Simulation summary

DFT (PBEsol) gives tetragonal AgCd2InS4 (I-42m) a lattice constant a of 5.823 Å, a lattice constant c of 11.48 Å, a density of 4.912 g/cm³ and a mean distance to the nearest neighbour of 2.492 Å.
Experiment gives TiPt3 (P63/mmc) a = 5.52, c = 9.029 Å (D0_24, Ni3Ti type). DFT (r2SCAN) gives D024 TiPt3 a lattice constant a of 5.556 Å, a lattice constant c of 9.047 Å, a density of 17.39 g/cm³, a mean distance to the nearest neighbour of 2.773 Å, a shortest distance from Ti to its first shell of neighbours of 2.773 Å and a longest distance from Ti to its first shell of neighbours of 2.778 Å.